Simulation summary

Formula	Space group	Theory	Result
Hf3Pd2Ga4	C2/m	r2SCAN meta-GGA	N(E_F) including spin-orbit coupling 0.63 per eV per atom
PScTe	Pmm2	r²SCAN+rVV10	N(E_F) including spin-orbit coupling 0.26 per eV per atom
Ni3Pt7Cu2	Fmmm	r2SCAN meta-GGA	N(E_F) including spin-orbit coupling 0.80 per eV per atom; spin-orbit-corrected cohesive energy E_coh 4.90 eV per atom
LaMg2Pd2Sn2	R-3m	r2SCAN meta-GGA	N(E_F) including spin-orbit coupling 0.45 per eV per atom
CGe2Mn2Th2	C2/m	r2SCAN meta-GGA	N(E_F) including spin-orbit coupling 0.36 per eV per atom
SrNiSn3	I4mm	r2SCAN meta-GGA	N(E_F) including spin-orbit coupling 0.33 per eV per atom
AsAu3Ba	I4mm	r2SCAN meta-GGA	N(E_F) including spin-orbit coupling 0.32 per eV per atom
Au3SiY2	Fmmm	r2SCAN meta-GGA	N(E_F) including spin-orbit coupling 0.56 per eV per atom
Al4Pt4Sr3	Cmcm	r2SCAN meta-GGA	N(E_F) including spin-orbit coupling 0.43 per eV per atom
AuPt2Zr	I4/mmm	r2SCAN meta-GGA	N(E_F) including spin-orbit coupling 0.31 per eV per atom
Cr5Ir6Mn	Immm	r2SCAN meta-GGA	N(E_F) including spin-orbit coupling 1.13 per eV per atom; spin-orbit-corrected cohesive energy E_coh 5.20 eV per atom
La8RuAu2	C2/m	r2SCAN meta-GGA	N(E_F) including spin-orbit coupling 0.96 per eV per atom
PPdPt5	P4/mmm	r2SCAN meta-GGA	N(E_F) including spin-orbit coupling 0.71 per eV per atom
GaHoPt	Pnma	r2SCAN meta-GGA	N(E_F) including spin-orbit coupling 0.43 per eV per atom
PtV2Te6	C2/m	r²SCAN+rVV10	N(E_F) including spin-orbit coupling 0.26 per eV per atom
Ba2In2SnBi4	C2/m	r²SCAN+rVV10	N(E_F) including spin-orbit coupling 0.40 per eV per atom